Ga3ZnY4 (space group P4/mmm, tetragonal) by LDA (VWN) -> density of states within about 0.2 eV of the Fermi level 0.555 states/eV per atom